Simulation summary

amorphous In-Ga-Zn oxide (In:Ga:Zn = 3:2:1), 12 Zn atoms, defect-free, quenched sample 5 by r²SCAN (remark: not checked against measurements; a learned potential made the glass) => initial-state Zn 1s core-electron binding energy (CEBE) relative to the mean of all Zn atoms, averaged across the 6 with bonds to 4 O -0.01 eV, initial-state Zn 1s core-electron binding energy (CEBE) relative to the mean of all Zn atoms, averaged across the 5 with bonds to 5 O 0.02 eV